Crystal & Space group & System & Functional & Remark & Result \\
\hline
cubic Ac1 As1 & Fm$\bar{3}$m & - & r2SCANh & - & computed E$_{g}$ 0.70 eV \\
pyrochlore Lu$_{2}$Pt$_{2}$O$_{7}$ & - & temperature: 300 & r2SCAN & - & κ$_{L}$ along c at room temperature (r2SCAN-BTE) 14.99 W m-1 K-1 \\
tetragonal C1 Li2 N2 & I4/mmm & - & r2SCAN & - & formation energy from the elements -0.77 eV atom⁻¹ \\
rhombohedral Ga2 Hg1 Se2 Si2 & R$\bar{3}$m & - & r2SCAN+rVV10 & - & computed E$_{g}$ 1.24 eV \\
hexagonal As1 Ni2 Se1 & P$\bar{6}$m2 & - & r2SCAN+rVV10 & - & formation energy from the elements -0.28 eV atom⁻¹ \\
tetragonal Sn1 Te3(0 0 1) slab & P4/mmm & - & r2SCAN+rVV10 & - & work function 4.76 eV \\
orthorhombic Cl3 Er1 & Fddd & - & HSE06 & 4f levels left out & computed E$_{g}$ 6.10 eV \\
rhombohedral Nd4 Rb3 Te8 Tl1 & R$\bar{3}$m & - & r2SCAN+rVV10 & - & formation energy from the elements -1.56 eV atom⁻¹ \\
monoclinic Cd2 O3 Tl2(0 0 1) slab & P2$_{1}$/c & - & r2SCAN & - & surface energy 0.23 J m-2 \\
triclinic Cu3 O16 V4 W1 & P$\bar{1}$ & - & r2SCANh & - & computed E$_{g}$ 1.97 eV \\
cubic Be2 Cu1 Pt1 & Fm$\bar{3}$m & - & r2SCAN+rVV10 & - & net spin moment 0.00 μB/atom \\
monoclinic O9 Ta2 V4 & C2/c & - & r2SCAN+U & - & formation energy from the elements -2.65 eV atom⁻¹ \\
trigonal In11 N12 Y1(10$\bar{1}$0) slab & P3m1 & - & r2SCAN+rVV10 & - & surface energy 1.71 J m-2 \\
rhombohedral Cr1 Ni2 O6 V1 & R3 & - & r2SCAN+U & - & volumetric mass density 5.40 g cm⁻³; decomposition energy (negative if stable) 54 meV/atom \\
orthorhombic Ba1 Ge2 Te3 Ti2 & Cmcm & - & r2SCAN & - & G-modulus 22 GPa; Young's modulus (Y) 56 GPa \\
trigonal Ba1 Mg1 Pb1 Sb1 & P$\bar{3}$m1 & - & r2SCAN with spin-orbit coupling & - & r²SCAN bandgap E$_{g}$ with SOC 0.00 eV \\
trigonal Ba1 Ca2 Cd6 P6 & P$\bar{3}$1m & - & r2SCAN & - & electron DOS mass 0.14 m₀; hole density-of-states effective mass 0.79 m₀; minimum CB to CB+1 separation ΔE$_{min}$ around the CBM 0.15 eV; minimum directional electron effective mass 0.13 m₀; electron effective mass in the heaviest direction 0.19 m₀; energy of the lowest opposite-spin conduction state above the conduction band minimum 0.00 eV \\
orthorhombic ordered Mg$_{0.75}$Cd$_{0.25}$Sb$_{2}$ & C222 & temperature: 900, bands: hse06, carriers: electrons, doping: 19 & AMSET without the carriers' screening of phonons (r2SCAN's bands fitted to HSE06's, with spin-orbit coupling) & - & ratio of POP to total scattering rate for electrons in the pristine crystal at T = 900 K 81 %; polar optical phonon scattering rate of electrons in the pure crystal at 900 K 72.9 per ps; electrical conductivity at an electron concentration of 10¹⁹ cm⁻³ and 900 K (AMSET) 89 S/cm; S (AMSET, n$_{e}$ = 10¹⁹ cm⁻³, T = 900 K) -408 μV/K \\
Mg4Al3O & R-3m & - & r2SCAN & - & volumetric mass density 2.44 g cm⁻³; decomposition energy (negative if stable) 102 meV/atom; cohesive energy (E$_{coh}$) 3.21 eV atom⁻¹; DOS at the Fermi level 0.31 per eV per atom \\
orthorhombic Cd1 Hg1 Zn1 & Ama2 & - & r2SCAN+rVV10 & - & formation energy from the elements 0.07 eV atom⁻¹ \\
triclinic Mg1 Nb6 O16 & P$\bar{1}$ & - & PBEsol & - & net spin moment 0.00 μB/atom \\
tetragonal Cd2 Se8 Si3 & P$\bar{4}$ & - & r2SCAN & - & bulk modulus K 30 GPa \\
hexagonal B1 C1 Li1 & P6$_{3}$/mmc & - & r2SCAN+rVV10 & - & G-modulus 142 GPa; Young's modulus (Y) 328 GPa \\
tetragonal Al2 Mo1 O6 & P4$_{2}$/mnm & - & r2SCAN & - & net spin moment 0.00 μB/atom \\
TcRu2RhB4 & P-6m2 & - & PBEsol & - & volumetric mass density 9.21 g cm⁻³; decomposition energy (negative if stable) 61 meV/atom; DOS at the Fermi level 0.40 per eV per atom \\
CdZnGa3As3S2 & Cm & - & HSE06 & - & computed E$_{g}$ 1.49 eV \\
MgSnN2 & Cmmm & wavelength: 470, thickness: 500, diameter: 20, bias: 1.2, gap: HSE06, bands: semilocal & AMSET (on r2SCAN's bands) & - & electron drift mobility in the photodiode 1453.4 cm²/Vs; photodiode hole mobility μ$_{h}$ 81.9 cm²/Vs \\
monoclinic B2 O4 Sr1 & P2$_{1}$/c & - & r2SCAN & - & volumetric mass density 3.35 g cm⁻³; cohesive energy (E$_{coh}$) 6.56 eV atom⁻¹ \\
Cd4SiAs4 & I41/amd & - & r2SCAN+rVV10 & - & net spin moment 0.00 μB/atom \\
cubic K2 O6 Te1 W1 & P2$_{1}$3 & - & HSE06 & - & volume 16.1 A^3/atom \\
cubic Ga1 Li1 Os1 W1 & F$\bar{4}$3m & - & r2SCAN & - & G-modulus 97 GPa; Young's modulus (Y) 254 GPa \\
rhombohedral ordered KCdW$_{0.75}$Mo$_{0.25}$Te$_{2}$Cl$_{3}$ & R3 & - & r2SCAN & - & computed minimum vertical gap between the valence and conduction bands 1.14 eV \\